Simulation summary

hafnium carbide (HfC) [Fm-3m, cubic], vacancy-mediated Li diffusion, on Hf's site, paired with a vacancy of Hf by RPBE on r2SCAN geometries (remark: the same calculation in r2SCAN missed its lab check) => diffusion activation energy at constant vacancy concentration 2.27 eV
Ti2CN [I4_1/amd, tetragonal], Na–vacancy pair moving on the Ti sublattice, an ordered alloy by r2SCAN meta-GGA (remark: this method missed its lab check) => diffusion activation energy at constant vacancy concentration 4.19 eV